According to PET-OMAD-S (machine-learned potential), Al6P5As (space group C222) has a bulk elastic modulus of 80 GPa.